Simulation summary

| compound | space group | case | functional | remark | heat of formation [eV atom⁻¹] | measured |
|---|---|---|---|---|---|---|
| orthorhombic lanthanum tantalate | Cmc21, orthorhombic | - | DFT-PBEsol | - | -3.3 | - |
| orthorhombic Fe3Ge2Mn3 | Pmmn, orthorhombic | 2 + 2 superlattice | DFT-PBEsol | doubtful | -0.1 | - |
| AgF2 | Immm | - | SCAN+rVV10 | doubtful: it includes the strain energy of another functional's geometry | -1.3 | AgF2 (α, Pbca): formation enthalpy -365 kJ/mol |
| hexagonal yttrium indium oxide | P63/mmc, hexagonal | - | DFT (LDA) | doubtful: it includes the strain energy of another functional's geometry | -2.9 | - |
| tetragonal Al2CoFeIr2Mn2 | P-4m2, tetragonal | - | DFT-r2SCAN | doubtful: the cell's symmetry or starting geometry may have kept it from a lower structure | -0.5 | - |
| tetragonal Al4CoFe | P4/mmm, tetragonal | - | DFT (LDA) | doubtful: it includes the strain energy of another functional's geometry | -0.4 | - |
| hexagonal CaHMgSb | P-6m2, hexagonal | - | BLYP | doubtful: it includes the strain energy of another functional's geometry | -0.6 | - |
| layered lithium niobite | - | - | RPA@r2SCAN | - | -2.6 | - |